Compound & Space group & System & Functional & Remark & Result & lab value \\
\hline
monoclinic Al7As6GaP2 & Pm, No. 6 & - & LAK & - & harmonic average of the effective mass of holes over crystal directions 0.303 mₑ & - \\
rhombohedral Ca3Sc4O9 (calcium scandium oxide) & R3, No. 146 & - & HSE & doubtful: it includes the strain energy of another functional's geometry & ΔEf -3.44 eV per atom & - \\
monoclinic Se2SnTe2Zr & Cm, No. 8 & -1.2% biaxial strain in the (100) plane & r2SCAN+D3(BJ) & - & a 14.90 Å; lattice constant b 3.809 Å; c lattice constant 6.924 Å; crystal density 5.926 g/cm3; average nearest-neighbor distance 2.738 Å; smallest first-neighbour distance of zirconium 2.625 Å & - \\
monoclinic Sr-Ca-Ag-Mg compound SrCaAgMg & Pm, No. 6 & - & HSE & - & computed band-gap energy 0.00 eV & - \\
cubic Cs2KTbCl6 (cesium potassium terbium chloride) & Fm-3m, No. 225 & - & r²SCAN & - & mean atomic volume 35.2 Å³ per atom & - \\
monoclinic Cd7S2Se2Te3 & C2/m, No. 12 & - & HSE & - & computed band-gap energy 0.00 eV & - \\
trirutile Cr2O6Te & - & spins ferromagnetic & r²SCAN & - & largest single-site spin moment (m_max) 2.854 μB & Cr2O6Te (P42/mnm): ordered moment = 2.45 μB (for Cr, 4.2 K) \\
orthorhombic Mg-Y-Au compound MgYAu2 & Amm2, No. 38 & - & WC & doubtful: it relaxed to a cell whose proportions differ from the given one's by over 8% & G_VRH 29.60 GPa; E_Hill 80.31 GPa; Poisson's ratio (Voigt–Reuss–Hill average) 0.357; longitudinal sound speed in the polycrystalline material 3.633 km s⁻¹; polycrystalline transverse sound velocity 1.715 km s⁻¹; θD^el 208.5 K & - \\
rock-salt YSe & Fm-3m & - & r²SCAN & - & density of states within about 0.2 eV of the Fermi energy 0.488 states/eV per atom; Fermi-surface average of vF 8.616 10⁵ m/s; G_VRH 36.68 GPa; E_Hill 96.22 GPa; elastic tensor component C11 209.5 GPa; elastic tensor component C12 22.86 GPa & - \\
monoclinic SSe3Ti2 & P2/m, No. 10 & - & HSE & doubtful: it includes the strain energy of another functional's geometry & ΔEf -1.19 eV per atom & - \\
hexagonal CoB (cobalt boride) & P63/mmc, No. 194 & - & GGA-PBEsol & without LO-TO splitting & top zone-centre optical mode 768 cm⁻¹ & - \\
Al3GaBP5 & Cm & +1% uniaxial strain along [001] & HSE & - & a 19.44 Å; lattice constant b 3.697 Å; c lattice constant 5.361 Å; crystal density 2.837 g/cm3; average nearest-neighbor distance 2.214 Å; smallest first-neighbour distance of boron 1.988 Å & - \\